Within r2SCAN on HSE06 geometries, the complex formed by a nitrogen-site vacancy and substitutional lithium on the aluminum site (VN–LiAl) in 2H-aluminium nitride (charge 0, spin 1/2, about Cs symmetry, nucleus: Al with 3 N at 1.82 to 1.84 Å, 3.45 Å from the atom with the most spin) is found to have a ²⁷Al quadrupolar coupling constant of 25.8 MHz and a site spin magnetisation (Voronoi-cell integration) of 0.141 electrons.